PET-OMAD-S (machine-learned potential) predicts that hexagonal Pd4GeSi (#174) has a formation energy of -0.68 eV/atom. GGA-PBEsol predicts that fcc yttrium dihydride has a lowest optical phonon at the zone centre (negative if imaginary) of 944.9 cm⁻¹. GFN1-xTB (tight binding) predicts that cubic SnSi3C4 (#215) (under uniaxial strain of -0.5% in the [111] direction) has a theoretical smallest direct gap of 2.079 eV. GGA-PBE predicts that tetragonal MoWO6 (#123) (P = 2.5 GPa) (remark: doubtful) has a density of states within about 0.2 eV of the Fermi level of 0.082 states/eV per atom. GFN1-xTB (tight binding) predicts that zinc-blende SiGe has a shear modulus (Hill average) of 39.32 GPa, a Young's modulus (Hill average) of 100.7 GPa, an energy relative to the R3 structure of -131.7 meV/atom, a Poisson's ratio (Hill average) of 0.280 and a Vickers hardness (empirical estimate) of 5.937 GPa. GGA-PBEsol predicts that trigonal VTiZrN3 (#156) (-1% (11-20) biaxial strain) has a lattice constant a of 3.021 Å, a lattice constant c of 7.303 Å, a density of 6.619 g/cm³, a mean distance to the nearest neighbour of 2.095 Å, a shortest distance from Ti to its first shell of neighbours of 2.079 Å and a longest distance from Ti to its first shell of neighbours of 2.130 Å. PW91 predicts that BaPbZr2O6 (Pmm2) (+2% biaxial strain in the (001) plane) (remark: doubtful) has an electron effective mass of 0.69 m_e. GGA-PBE predicts that monoclinic GaAlInSc2N5 (#8) (biaxially strained by +3% in the (001) plane, cell otherwise fixed) (remark: doubtful) has an energy relative to the unstrained cell of 26.58 meV/atom. GGA-PBEsol predicts that trigonal BiAsPI (#156) (P = 1 GPa) has a volume of 25.6 Å³/atom. GGA-PBEsol predicts that Ag12Sn3Sb (Pmm2) (remark: doubtful) has a density of states within about 0.4 eV of the Fermi level of 0.248 states/eV per atom. GGA-PBEsol predicts that tetragonal Hf2PbBaO6 (#123) (remark: without LO-TO splitting) has a highest zone-center phonon of 756 cm-1. GGA-PBE gives tetragonal VTaSe5 (#107) (P = 4.5 GPa) a lattice constant a of 6.671 Å, a lattice constant c of 10.46 Å, a density of 4.469 g/cm³, a mean distance to the nearest neighbour of 2.296 Å, a shortest distance from V to its first shell of neighbours of 2.215 Å and a longest distance from V to its first shell of neighbours of 2.331 Å. rigid-ion Morse (force field) gives orthorhombic GeSnO4 (#65) a bulk modulus of 247 GPa. GGA-PBE predicts that CdIn2Se4 (Aem2) (on the lattice of ZnIn2Se4) has a theoretical smallest direct gap of 0.683 eV. Experimentally, unstrained CdIn2Se4 (α, P-42m) has a smallest direct gap of 1.73 eV (absorption edge). GGA-PBEsol predicts that trigonal CaMgO2 (#156) has a theoretical band gap of 2.52 eV. vdW-DF-C09 gives NiCoAl (F-43m) (-1.5% biaxial strain in the (001) plane) a density of states within about 0.2 eV of the Fermi level of 1.558 states/eV per atom, a mean Fermi velocity of 1.628 10⁵ m/s, a spin polarisation near the Fermi level of -65.56 % and a largest spin moment on one atom of 0.654 μB.